{"compound": "Si-rich a-SiN:H with 13 at.% H (Si₅₂N₅₆H₁₆ model)", "system": "reaction Si-Si + NH3 → Si-NH2 + H-Si of one molecule with one Si-Si bond, at one 2.36 Å bond picked as typical, with the attacked Si bonded to 1 H, 2 N and 1 Si, and the leaving Si to 3 N and 1 Si at angles of 104°, 107° and 116° to the bond, with the molecule beside it, before it reacts", "method": "r2SCAN+rVV10", "remark": "the glass is a bond-switching model", "Si(attacked)–Si(leaving) distance [Å]": 2.46, "d(Si–N) between the attacked atom and the N from the molecule [Å]": 1.98, "distance between the attacking molecule's nitrogen and the transferring hydrogen [Å]": 1.02, "Si(leaving)–H(transferred) distance [Å]": 3.27}